First-principles data

With DFT (r2SCAN), we obtain for Ba4SSe3 (space group Cmmm) (-1.2% biaxial strain in the (100) plane) a lowest q = 0 optical phonon frequency ν_opt (minus sign if imaginary) of 53.98 1/cm, a one-third of the trace of the high-frequency dielectric tensor of 4.701 and a static refractive index n(0) averaged over directions of 2.168.

Calculations on GaTaW₂ (space group P4/mmm, No. 123) with WC yield a ΔHf of 0.09 eV atom⁻¹.

With DFT (r2SCAN), we obtain for fluorite-type BaBr₂ (space group Fm3̄m, No. 225) a calculated band gap of 5.21 eV.

Calculations on ordered PbS₀.₅Se₀.₅ (space group C2/m, No. 12) (-3% isotropic strain within the (001) plane) with PET-OMAD-S (machine-learned potential) yield a lowest q = 0 optical phonon frequency ν_opt (minus sign if imaginary) of 41.95 1/cm.

Calculations on Mg3Cu3S4Te2 (space group P3m1) (at 2 GPa) with DFT-LDA yield a DOS within ~0.4 eV of EF of 0.555 states/eV per atom.

With DFT (PBEsol), we obtain for ClCsLiO₂ (space group Cm, No. 8) a DOS within ~0.2 eV of EF of 0.845 states/eV per atom, a Voigt–Reuss–Hill shear modulus of 5.37 GPa, a modulus of elasticity (Hill average) of 14.53 GPa, a ν (Hill average) of 0.354, an isotropic aggregate VP of 2.828 km/s and a polycrystalline shear wave velocity of 1.346 km/s.

With PET-OMat-S (machine-learned potential), we obtain for ordered Hf₁.₅Ti₀.₅Ge (space group Fmm2, No. 42) a cell volume per atom of 18.8 Å3/atom.

With rVV10, we obtain for Br₃H₂I₂In (space group P1, No. 1) (remark: doubtful) a harmonic average of the effective mass of holes over crystal directions of 0.914 m_e.

With PET-OMat-S (machine-learned potential), we obtain for AlNi₂Ta (space group P4/mmm, No. 123) a ΔHf of -0.43 eV atom⁻¹.

With DFT (PBEsol), we obtain for Ba₂S₄Sn (space group Ama2, No. 40) a polycrystalline shear wave velocity of 1.887 km/s and a Debye characteristic temperature from elastic data of 203.4 K.

With hybrid DFT (HSE06), we obtain for LaFe2C2 (space group I4/mmm) (+4.5% biaxial strain in the (001) plane, other dimensions held) a DOS within ~0.2 eV of EF of 0.311 states/eV per atom, an energy relative to the unstrained structure of 72.13 meV/atom and a mean in-plane stress σ∥ (positive = tensile) of 19.43 GPa.

With HISS, we obtain for PbSi₅Sn₂ (space group Cm, No. 8) a calculated Eg (direct) of 0.798 eV.